Simulation summary

1. ferroelectric orthorhombic HfO2, substitutional tantalum impurity at the hafnium site, total magnetic moment 0 μB for q = -3 and 1 μB for q = -4: HSE (remark: such values missed their lab check) PL FWHM (0 K, hole capture, initial charge -4) 0.40 eV